First-principles data

formula & symmetry & measured & functional & result \\
\hline
CDP & P2$_1$/m & refractive index 1.524 (at 589 nm, greatest principal value, optical microscopy) & r2SCAN shifted to the HSE06 gap & real part of the refractive index for E ∥ b at 589 nm 1.53; 589 nm refractive index for polarization 42° off the c-axis 1.55; index of refraction at 589 nm along a principal axis tilted 24° from a 1.56 \\
Mo-Pd-Pt compound MoPdPt$_4$ & C2/m & - & r²SCAN & shortest Pt–Pt bond length 2.71 Å; shortest Mo–Pt distance 2.76 Å; shortest Pd–Pt distance 2.76 Å \\